Computed values

r2SCAN run on Ta at the hcp Ru Σ7 (21-30)[0001] symmetric tilt GB, X_Ru substitutional at the GB, distance to GB plane 2.3 Å, one X atom per 0.61 nm² (remark: this method missed its lab check) finished: ΔE_seg (bulk Ru substitutional reference, negative = exothermic segregation) = -0.46 eV
PBEsol ΔSCF on HSE06 geometries run on SiO2-covered Si(001), Si atom (bonded to 4 O at 1.61 to 1.63 Å; 3.0 Å from the defect's centre; 5.3 Å into the amorphous SiO2 from the interface) at a Si dangling bond (backed by three O) (charge 0; spin moment 1 μB; 3.1 Å into the amorphous SiO2 from the interface) in a stack (remark: atoms' shifts narrowly missed their lab check; one small model of the interface; the frozen core made Si's shifts 12% too large in test molecules) finished: initial-state contribution to the Si 2p core-level shift relative to the same atom without the defect = 0.02 eV, Si 2p chemical shift due to final-state effects, relative to the same atom in the defect-free system = -0.07 eV
scalar-relativistic MP2 run on an isolated pair of neutral He and Ca atoms, lowest electronic state found, relative to the separate atoms (remark: not checked against measurements) finished: interaction energy ΔE_int at 3.25 Å = 0.100 eV, interaction energy ΔE_int at 3.5 Å = 0.060 eV, interaction energy ΔE_int at 3.75 Å = 0.034 eV
r2SCAN run on N_O in the W(110)/a-Al2O3/W(110) stack with 6.2 excess O per nm², interface 1, a-Al2O3 side, 8.8 Å from the electrode's surface plane, site bonded to 3 Al, 8.8×10¹³ /cm² (remark: one site in one model; includes another atom's leaving its site) finished: charge state of the defect when the electrode sets the Fermi level = -1 e, nearest-neighbor distance of the N atom, to Al = 1.84 Å
rev-vdW-DF2//r2SCAN+rVV10 run on β-Si3N4(0001) with 6.0 OH and 6.0 NH per nm², reaction O-H* + MoO2Cl2 → O-MoO2Cl* + HCl at a full inhibitor layer of bis(dimethylamino)dimethylsilane (bound by SiMe2(NMe2)2 + H* → SiC4H12N* + C2H7N; 2.0 per nm²), less one molecule per cell,, 1.50 nm² cell (remark: not checked against measurements; the slab has a lower form) finished: TS energy relative to separated reactants = 0.26 eV, surface reaction barrier starting from the adsorbed state = 1.01 eV, energy of the adsorbed products relative to the separated reactants = -0.49 eV, net reaction energy with reactants and products at infinite separation = 0.00 eV
scalar-relativistic PBE0 run on isolated neutral H–Br diatomic system, pair energy minus the sum of the isolated-atom energies, lowest state found (remark: not checked against measurements) finished: interaction energy ΔE_int at 0.25 Å = 448.0 eV, interaction energy ΔE_int at 0.3 Å = 295.5 eV, interaction energy ΔE_int at 0.35 Å = 205.8 eV, interaction energy ΔE_int at 0.4 Å = 149.3 eV, interaction energy ΔE_int at 0.45 Å = 111.1 eV, interaction energy ΔE_int at 0.5 Å = 83.82 eV
r2SCAN run on interstitial H near the interface between nitrided SiO2 and the polar faces of 4H-SiC, 1.5 Å into the amorphous SiO2 from interface 1, the Si face, (0001), of 4H-SiC against nitrided SiO2, bonded to 1 C at charge +2, bonded to 1 C at charge -1 (remark: one site in one model; shallow levels aren't counted; includes a wider rearrangement of the stack) finished: stable charge state q at E_F = E_V (4H-SiC) = 1 e, q(E_F = E_C), 4H-SiC = -1 e
LAK ΔSCF on r2SCAN geometries run on a-InGaZnO4 (low density, 5.24 g/cc), O atom (of a hydroxyl; neighbours Ga at 1.93 Å (which has 3 O), In at 2.09 Å (5 O), In at 2.62 Å (6 O); H at 1.012 Å; 1.01 Å from the defect) at interstitial H (charge -1; as a hydroxyl; nearest metals Ga at 2.5 Å, In at 2.6 Å, In at 2.8 Å, In at 2.8 Å and In at 3.1 Å) (remark: a learned potential made the glass; metals trap two of the electrons, and in HSE06 such forms are almost never as stable as charge +1; without the cell's charged background, about 0.2 eV higher per unit of positive charge) finished: oxygen 1s core-level binding energy minus its mean value in the film without defects = 1.25 eV
HSE06 (relaxed in HSE06) run on N on O's site in amorphous In-Ga oxide (In:Ga = 1:2), at an O site originally bonded to Ga at 1.85 Å, In at 2.12 Å, In at 2.19 Å, Ga at 2.21 Å, Fermi level at the conduction band minimum, against ½N2 and ½O2 (remark: a learned potential made the glass; not checked against measurements, and a related check on crystals missed; one site in one model) finished: E_form, charge state +1 = 5.70 eV, E_form, charge state -1 = 2.79 eV
r2SCAN run on Cu self-diffusion along the Σ13 (510)[001] symmetric tilt grain boundary in fcc Cu (remark: this method missed its lab check; may depend on the cell's width) finished: activation energy in the easiest direction minus the bulk value = -1.55 eV
ωB97M-V//ωB97X-D3(BJ) run on gaseous HfH, name: hafnium monohydride (remark: spin-contaminated) finished: Hf 5d contribution to the hole orbital after ionisation without geometry relaxation = 89 %, proportion of the orbital vacated on vertical ionisation lying outside the occupied shells of the free atoms = 10 %, RMS radius of the orbital vacated by vertical ionization = 1.4 Å
HSE06 on r2SCAN geometries run on amorphous In-Ga-Zn oxide (In:Ga:Zn = 5:1:3), In atom (bonded to 6 O; 3.20 Å from the defect) at an O vacancy holding one H (charge +1; as H on metal; the missing O was bonded to 2 In, 1 Ga and 1 Zn; nearest metals Ga at 2.0 Å, In at 2.3 Å, In at 2.5 Å, Zn at 2.5 Å and In at 3.4 Å) (remark: such values missed their lab check, which had only other elements; a learned potential made the glass; the sign means little, as η is near 1) finished: ¹¹⁵In NQCC (C_Q) = -95 MHz
r2SCAN + a Boltzmann size-effect model run on tetragonal YCu2Si2 in I4/mmm, (100) single crystal, in-plane transport perpendicular to [010], fully diffuse surface scattering (p = 0) (remark: not checked against measurements; its bulk resistivity comes from a calculation that missed its lab check) finished: film resistivity ρ at t = 5 nm, T = 295 K = 22.3 micro-ohm cm, film resistivity ρ at t = 10 nm, T = 295 K = 16.3 micro-ohm cm, film resistivity ρ at t = 20 nm, T = 295 K = 13.0 micro-ohm cm
RPBE-D3//r2SCAN+rVV10 run on NH2 adsorbed on a free monolayer of h-BN, coverage 0.74 per nm², intact (remark: not checked against measurements) finished: adsorption energy, defined as E(adsorbate/surface) − E(surface) − E(free adsorbate) = -0.15 eV
scalar-relativistic r2SCAN run on isolated neutral Se–Pb diatomic system, lowest-energy spin-unrestricted solution found finished: expectation value of the total spin-squared operator S² at r = 1.4 Å = 0.00, expectation value of the total spin-squared operator S² at r = 1.5 Å = 0.00, expectation value of the total spin-squared operator S² at r = 1.6 Å = 0.00, expectation value of the total spin-squared operator S² at r = 1.8 Å = 0.00, expectation value of the total spin-squared operator S² at r = 2 Å = 0.00, expectation value of the total spin-squared operator S² at r = 2.2 Å = 0.00
PBEsol on r2SCAN+rVV10 geometries run on Y in place of Hf at the head-to-tail 90° domain wall on (011) in polar orthorhombic (Pca21) HfO2, a twin that exchanges b and c, by the operation (a,c,b), charge -1, defect at (0, 0, 0) of the non-polar parent's cell, one defect per 74 Å² of wall, wall moving with oxygen staying in its cation tetrahedron (remark: not checked against measurements) finished: energy barrier for moving the defect-free domain wall over the same wall area = 0.079 eV
ωB97M-V/SMD//B3LYP-D4 run on reaction of As(OH)2(OAs(OH)2) with HCl in water to yield AsCl(OH)2 and As(OH)3, 1 mol dm⁻³ in pure water, undissociated forms, no explicit solvent (remark: checked against only a few measurements) finished: free energy of reaction ΔG_r (T = 25 °C) = -36.0 kJ/mol, Δ_rE (electronic) = -22.0 kJ/mol
HSE06-D3(BJ)//r2SCAN+rVV10 run on a-SiO2 with 4.1 Si-CH3 groups/nm², etch step (*O)3Si(CH3) + HF(g) + NH3(g) → (*O)3SiF + CH4(g) + NH3(g) (HF replacing CH3, with NH3 as the proton's relay), initial coordination shell of the reacting Si: 3 O at 1.62, 1.64 and 1.67 Å plus 1 C at 1.85 Å, scissile bond 1.85 Å, supercell area 1.45 nm² (remark: r2SCAN+rVV10 missed its lab check on barriers; a lower path may exist; may include the release of crowding strain; one patch of a glass that a learned potential made; one site of one small amorphous model) finished: E_act (adsorbed reactants → TS) = 2.30 eV, barrier height relative to the separated reactants = 1.23 eV, backward barrier from the surface-bound products = 3.24 eV
PBE0-D3(BJ) run on gas-phase reaction TeH(NHMe) → TeH2 + HN=CH2 (remark: not checked against measurements) finished: ΔH(298 K) of reaction = 63.0 kJ/mol, ΔrS(298 K, 1 bar) = 146 J/(mol K)
ωB97M-V/SMD//B3LYP-D4 run on intermediate in the aqueous cleavage of the B-O bond of B(OH)2-OPO(OH)2 (a cluster model of borophosphosilicate glass) by HF, 3 further explicit waters, etchant at 1 mol/L, associative path; at this point: adduct finished: B-O Wiberg bond order (bond to the leaving group) = 0.70, central B atomic charge (IAO) = 0.97 e, IAO partial charge of the leaving oxygen atom = -0.87 e, Wiberg bond order of the new B–F bond = 0.71
r2SCAN + Boltzmann transport with a constant relaxation time run on L10 MgIn, relaxed using the r2SCAN functional (remark: this method missed its lab check on Hall coefficients for a constant mean free path; the mean Hall coefficient's sign depends on the scattering that is assumed) finished: initial slope dρ_H/dB of the ordinary Hall resistivity for B ∥ a at 295 K (negative if electron-like) = -0.165 ×10⁻¹⁰ m³/C, ordinary weak-field Hall coefficient at 295 K with the field along the c axis (negative for electron-like carriers) = 0.015 ×10⁻¹⁰ m³/C, orientationally averaged weak-field ordinary Hall coefficient at 295 K = -0.105 ×10⁻¹⁰ m³/C
rev-vdW-DF2 run on CF3COOH adsorbed on bare θ-TaN(0001), ending in Ta, associative (non-dissociative) adsorption at 1.12 nm⁻² (remark: the same calculation in r2SCAN+rVV10 missed its lab check; the surface is metastable, as it has a lower form; at best metastable, as a reacted form is lower in r2SCAN+rVV10) finished: adsorption energy, defined as E(adsorbate/surface) − E(surface) − E(free adsorbate) = -2.69 eV
transition-state theory on rev-vdW-DF2//r2SCAN+rVV10 run on OH-terminated amorphous Al2O3 (7.2 OH nm⁻²), reaction [C2H5S2]* + MoO2Cl2 → Cl* + [C2H5S2]MoO2Cl at a full inhibitor layer of 1,2-ethanedithiol (bound by ethanedithiol + OH* → C2H5S2* + H2O; 2.7 per nm²), 10 Pa gas pressure, 1.11 nm² cell (remark: not checked against measurements; an unconfirmed saddle; one patch of a glass that a learned potential made; the slab has a lower form; with estimated vibrations) finished: Arrhenius E_a of the reaction from the adsorbed state at 400 °C = 0.51 eV, common logarithm of the forward reaction rate coefficient (per second, from the adsorbed state) at 400 °C = 9.4, log10 of the reactive sticking coefficient at 400 °C = -3.1
HSE06 + Boltzmann transport with a constant mean free path run on monoclinic Pd7Ga3 in C2/m, r2SCAN-optimized geometry with lattice parameters b < c < a (remark: the same calculation in r2SCAN missed its lab check; so anisotropic that a polycrystal's value can lie far from the mean) finished: orientationally averaged weak-field ordinary Hall coefficient at 295 K = 0.359 ×10⁻¹⁰ m³/C
PBE0-D3(BJ) run on gas-phase reaction PbBr3 → PbBr2 + Br finished: bond dissociation enthalpy (BDE) at 298 K = 92.6 kJ/mol, ΔrS(298 K, 1 bar) = 121 J/(mol K)
one-shot HSE06 on r2SCAN+rVV10 orbitals and geometries run on unsupported 4-cation-layer ZrO2 (001) slab cleaved from the monoclinic P21/c phase, after adsorption of 2 H2O per 27 Å² on each of the two surfaces (remark: this method missed its lab check; sensitive to the arrangement of H; the k-mesh can miss a band edge) finished: mean bulk-based ionization potential (IP) of the top and bottom surfaces = 7.12 eV
RPBE run on SiO2 on Si0.75Ge0.25(001) coherently strained to Si, Si dangling bond (backed by two Si and one Ge, a model of the Pb1 centre) near the interface, 1.0 Å into the Si0.75Ge0.25 from interface 1, total charge 0, reaction: Si• + HF → Si-F + H (remark: one path at one site in one model; a route with other bond changes is lower; an end point may not be fully relaxed; more than one step, with one saddle converged; not checked against measurements) finished: saddle-point energy relative to the neutral dangling bond and HF at infinite separation = 2.01 eV
RPBE//r2SCAN+rVV10 run on TiN(100), starting from the clean surface, with 1.4 N per nm² each exchanged for 2 O, removal of one surface atom as TiO2(g), 0.71 nm² surface cell (remark: not checked against measurements; a rebuilt layer, which a real surface needn't reach; an upper bound) finished: energy cost of removal at the easiest site found, with any ligands abstracted from the surface = 6.81 eV
ωB97M-V/SMD//B3LYP-D4 with 12 explicit outer waters run on H⁺-consuming complexation of aqueous [TaO(OH)3(H2O)2] by C2F3O2⁻ yielding [Ta(C2F3O2)(OH)4(H2O)] and H2O, ligand, in any protonation state: trifluoroacetate (remark: not checked against measurements, and ωB97M-V/SMD's mean absolute error on binding constants is 1.8 log units) finished: log K value for the reaction at 25 °C = 4.0, standard Gibbs energy of reaction (Δ_rG°) at 25 °C = -22.6 kJ/mol
a collision-limit estimate on CCSD(T)//PBE0-D3(BJ) run on gas-phase reaction Zr(OMe)3(OEt) → Zr(OMe)3 + OEt (remark: not checked against measurements) finished: log10 of the upper limit to the high-pressure-limit rate constant (s⁻¹) at 200 °C = -32.5, log10 of the upper limit to the high-pressure-limit rate constant (s⁻¹) at 300 °C = -23.2, log10 of the upper limit to the high-pressure-limit rate constant (s⁻¹) at 400 °C = -16.7
r2SCAN + Landauer transport run on the bcc Mo(110) / 3 atomic planes of Ta-terminated rock-salt TaN(111) / fcc Cu(111) junction, listed from the bottom up, matched at 10:9:12 surface cells, strained by up to 3.8%, each crystal's close-packed rows turned from the last one's by 0° then 29° (remark: this method missed its lab check on sharp joins of pure metals; an idealized interface) finished: AR = 2.17 fΩ m², ⟨R⟩ for electrons impinging from the bottom Mo lead = 71.5 %, ⟨R⟩ for electrons impinging from the top Cu lead = 70.5 %, Landauer conductance per unit area = 0.3278 ×10¹⁵ S/m²
HSE06+rVV10 on r2SCAN+rVV10 geometries run on one Au atom on a free-standing 1H-WSe2 monolayer with an Se tetravacancy, two adjacent sites vacant in both the top and bottom faces (remark: not checked against measurements; leaving the opening costs more) finished: E_b for penetration through the sheet, from the landing site = 1.00 eV